At the rVV10 level, a substitutional tantalum impurity at the tin site (site 4 of 4) in Sn₄S₆SeTe [P3m1] (site fraction 1/16) shows a N(E) within ~0.4 eV of EF of 0.243 states/eV per atom.
At the PET-MAD-S 1.6 (machine-learned potential) level, ZrTiPdIn [P4mm] shows a polycrystalline shear modulus in the Voigt-Reuss-Hill approximation of 34.11 GPa, a Hill-averaged Young's modulus of 91.90 GPa, a C11 of 124.7 GPa, a C12 of 81.75 GPa, a C13 of 88.91 GPa and a C33 of 135.8 GPa.